The (103) facet of triclinic Ti7Ta8WC16 (P-1) was studied in r²SCAN, where its electron work function equals 3.61 eV.